Simulation summary

DFT-LDA predicts that Pd6SnSb2 (P-62m) (remark: doubtful) has an electronic density of states near the Fermi level (within about 0.4 eV) of 0.374 states/eV per atom.
DFT (r2SCAN) gives In7P2Sb5 (P1, no. 1) a unit-cell edge length a of 4.505 angstrom, a b-axis length of 7.799 angstrom and a lattice parameter c of 13.48 angstrom.
DFT (r2SCAN) predicts that KCrSeTe (R3m) (remark: doubtful) has a hole effective mass (harmonic mean over directions) of 0.446 mₑ.
r²SCAN+D3(BJ)-ATM predicts that a Sb substitutional on S (site 1 of 7) in TaMo3S7Te (P3m1, no. 156) (substitution level 1/28) has an electronic density of states near the Fermi level (within about 0.4 eV) of 0.183 states/eV per atom.
hybrid DFT (HSE06) gives the (010) surface of Zr6IrCu5 (Cmmm) (6.8 Å film) an electronic density of states near the Fermi level (within about 0.2 eV) of 0.982 states/eV per atom.
hybrid DFT (HSE06) predicts that NaAcPb2Se2S2 (Imm2) has a density of 6.528 g cm⁻³, a mean nearest-neighbor separation of 2.971 angstrom, a unit-cell edge length a of 6.056 angstrom, a b-axis length of 6.150 angstrom, a lattice parameter c of 12.11 angstrom and a mean nearest-neighbour (NN) distance of sulfur for a coordination number of 6 of 3.021 angstrom.
vdW-DF-C09 gives CrSb3S8 (R-3m, no. 166) an electronic density of states near the Fermi level (within about 0.4 eV) of 0.298 states/eV per atom, a spin polarization near the Fermi level of -9.79 % and a largest local spin magnetic moment μ_spin of 2.155 μB.
DFT (r2SCAN) predicts that a neutral Se vacancy (site 3 of 5) in a sheet of Hf3Zr2Se10 (30-atom supercell) (remark: doubtful: the moment doesn't fit the electron count, so bands are partly filled on this k-mesh) has a total spin moment per cell of 0.667 μB and a largest local spin magnetic moment μ_spin of 0.069 μB.
HISS gives a Cl substitutional on O in CsCoC4O4 (I-4, no. 82) (substitution level 1/16) a calculated largest gap near E_F of 2.954 eV, a calculated electronic gap between occupied and empty levels of 2.954 eV, a total spin moment per cell of 1 μB and a largest local spin magnetic moment μ_spin of 0.592 μB.
r²SCAN-L gives a neutral Pt vacancy (next to 2 Si) in Y2Pt5Si2 (P4/mmm) (36-atom cell) an electronic density of states near the Fermi level (within about 0.4 eV) of 0.380 states/eV per atom.
hybrid DFT (HSE06) gives the (100) surface of AgBiSF2 (Cmcm) (7.6 Å film) (remark: doubtful: the cells may differ in a second way, such as a distortion that only some of them made, so their differences needn't come from the stated change) a γ_surf of 0.2 J/m2.
hybrid DFT (HSE06) gives a neutral Rb vacancy in Rb2KOCl (Cmcm, no. 63) (30-atom supercell, elemental reference states) (remark: doubtful: it includes the strain energy of another functional's geometry) an energy of formation of 2.2 eV.